According to PBEsol, SrZrPt2Bi2 in R3m (+2.25% biaxial strain in the (0001) plane) has an energy relative to the unstrained structure of 11.06 meV atom⁻¹ and an average in-plane normal stress (+ tensile, − compressive) of 3.141 GPa.

At the PBEsol level, TlBiCr2O6 in Pmm2 shows a volume of 13 Å3/atom.

At the PBE level, NiAgCu2 in R3m (-2% uniaxial strain along [0001]) shows a density of states within about 0.2 eV of the Fermi energy of 0.565 states/eV per atom, a Fermi-surface average of v_F of 5.199 10⁵ m/s, an energy relative to the unstrained structure of 2.990 meV atom⁻¹ and an applied uniaxial stress (σ > 0 for tension) of -3.570 GPa.

According to LDA, ScAgSe2 in R3m has a theoretical minimum direct band gap of 1.274 eV.